{"compound": "rhombohedral FeGa", "space_group": "R3̄m", "method": "r2SCAN", "maximum local magnetic moment [μ_B]": 2.68, "magnetization [T]": 1.03, "absolute spin polarisation at the Fermi level [%]": 64, "energetic preference for ferromagnetism over the lowest-lying alternative ordering [meV per magnetic atom]": 7}